crystal & symmetry & system & method & result \\
\hline
K2VSbSe2S3 & No. 62 & - & an optimally tuned hybrid (PBE-based) & optimally tuned short-range exact-exchange fraction 31.5 %; spread Ω of the Wannier function used in the optimal tuning 2.22 Å² \\
3R-tungsten disulfide & No. 160 & neutral missing S atom, S-rich & r2SCAN+D4 & formation energy E_f 3.19 eV \\
cobalt monoboride (CoB) & No. 62 & (210) surface & RPBE & non-dissociative NH3 adsorption energy with the RPBE functional -0.66 eV \\
CuMg12BS14 & No. 1 & - & r2SCANh & calculated E_g 3.02 eV \\